Computed values

- YNi/AlGaN₂(0001̄) interface: DFT-r2SCAN specific interface energy γ_i -0.55 J m⁻²
- P21/c TaON(100) on Fm-3m ZrO2(110): r2SCAN+rVV10 interfacial work of separation 1.79 J m⁻², minimum atom–atom distance between film and substrate 1.79 Å, dipole potential step across the interface 0.78 eV
- cubic hafnium oxide (110) (distorted by relaxation)/cubic nickel monoaluminide (110) junction: r2SCAN+rVV10 (remark: this method missed its lab check) film ε_∞,zz (z along the surface normal) 4.76
- AlₓGa₁₋ₓAs (x = 0.0625)/InₓGa₁₋ₓAs (x = 0.25) heterojunction, strained to GaAs (001): HSE06 with spin–orbit coupling conduction-band edge of In₀.₂₅Ga₀.₇₅As above that of Al₀.₀₆₂₅Ga₀.₉₃₇₅As -0.280 eV, valence-band edge of Al₀.₀₆₂₅Ga₀.₉₃₇₅As above that of In₀.₂₅Ga₀.₇₅As -0.144 eV, calculated band gap E_g of Al₀.₀₆₂₅Ga₀.₉₃₇₅As 1.373 eV, calculated band gap E_g of In₀.₂₅Ga₀.₇₅As 0.950 eV
- Sn₃Re–a-ZrO₂ interface: DFT-r2SCAN (remark: a learned potential made the glass; this method failed a lab check: effective work function on HfO₂) metal gate effective work function 4.295 eV
- Fe in Ni at 600 K: DFT-r2SCAN free energy of solute segregation to grain boundaries -0.107 eV, minimum segregation energy -0.100 eV, solute misfit volume 1.210 Å³
- R-3m PdCoO2(0001) on Fm-3m ZrO2(111): r2SCAN+rVV10 (remark: this method failed a lab check: work of separation) interfacial work of separation 2.18 J m⁻²
- LaIr₅/6H-SiC(0001) interface: DFT-r2SCAN specific interface energy γ_i -0.40 J m⁻²